DFT results

Crystal  Case  Functional  Remark  Core-level Co 2p3/2 binding energy (from the Fermi level, calibrated to one measured line) [eV]
bare Co(0001)  surface Co atom (bonded to 9 Co, and to C of the adsorbate; level with the adsorbate-free surface's top heavy atom; one of 2 alike) beside intact adsorbed Mo(C6H6)2, coverage 1.19 per nm²  RPBE ΔSCF on r²SCAN+rVV10 geometries  its lab check passed, but had no case like this; partly dissociated, with a bond stretched by over 18%; its calibration, in a metal, may not carry over; about the mean of a spin-split line  778.13